Calculated properties

Crystal, Symmetry, System, Functional, Remark, Result
tetragonal IrCu3, "P4/nmm, no. 129", "(100) surface, d_slab = 6.7 Å", SG4, -, average DOS within approximately ±0.2 eV of the Fermi level 0.790 states/eV per atom
YScAuAg, P4mm, -, r2SCAN+SOC, -, average DOS within approximately ±0.2 eV of the Fermi level 0.612 states/eV per atom; mean Fermi velocity ⟨vF⟩ 4.763 10⁵ m/s
rhombohedral Ru, "R-3m, no. 166", -, AM05, -, average DOS within approximately ±0.2 eV of the Fermi level 0.861 states/eV per atom; mean Fermi velocity ⟨vF⟩ 5.421 10⁵ m/s
orthorhombic Ti5VRh6, "Immm, no. 71", "(001) surface, d_slab = 12.1 Å", DFT-r2SCAN, -, average DOS within approximately ±0.2 eV of the Fermi level 0.783 states/eV per atom
tetragonal LaGa3Al, "I4mm, no. 107", "(100) surface, d_slab = 6.7 Å", DFT-HSE06, doubtful, average DOS within approximately ±0.2 eV of the Fermi level 0.320 states/eV per atom
TaPt2, Cmcm, -, OFR2, -, average DOS within approximately ±0.2 eV of the Fermi level 0.383 states/eV per atom
orthorhombic VCr3, "Cmcm, no. 63", "(001) surface, d_slab = 8.1 Å", optPBE-vdW, -, average DOS within approximately ±0.2 eV of the Fermi level 0.985 states/eV per atom
Ti2GaC, R3m, -, SOGGA, -, average DOS within approximately ±0.2 eV of the Fermi level 0.326 states/eV per atom; mean Fermi velocity ⟨vF⟩ 4.443 10⁵ m/s
HfGe, Cmcm, "(010) surface, 10.0 Å film", DFT-PBEsol, -, average DOS within approximately ±0.2 eV of the Fermi level 0.596 states/eV per atom
rhombohedral Rh2ZnSn4, "R-3m, no. 166", "(10-11) surface, d_slab = 11.1 Å", r2SCAN+D3(BJ)-ATM, doubtful, average DOS within approximately ±0.2 eV of the Fermi level 0.507 states/eV per atom
tetragonal IrCoNi2Al4, "I4mm, no. 107", "(100) surface, d_slab = 10.0 Å", DFT-r2SCAN, -, average DOS within approximately ±0.2 eV of the Fermi level 0.501 states/eV per atom
orthorhombic CaScNi2Al4, "Amm2, no. 38", "(010) surface, d_slab = 10.0 Å", HISS, -, average DOS within approximately ±0.2 eV of the Fermi level 0.408 states/eV per atom
orthorhombic ordered Ni2Ge0.5Si0.5, "Pmn21, no. 31", "(100) surface, d_slab = 5.6 Å", DFT-HSE06, -, average DOS within approximately ±0.2 eV of the Fermi level 0.323 states/eV per atom
BaPt4Si4, -, "thin film exposing the (100) face, ca. 13 Å thick, in the ordered crystal's own setting, outermost Pt sites occupied by Pd", DFT-HSE06, -, average DOS within approximately ±0.2 eV of the Fermi level 0.206 states/eV per atom
triclinic ordered Zr0.5Ti0.5Si2, "P-1, no. 2", "(010) surface, d_slab = 10.0 Å", DFT-HSE06, -, average DOS within approximately ±0.2 eV of the Fermi level 0.321 states/eV per atom
rhombohedral PtAg, "R-3m, no. 166", "(0001) surface, d_slab = 9.4 Å", DFT-HSE06, -, average DOS within approximately ±0.2 eV of the Fermi level 0.425 states/eV per atom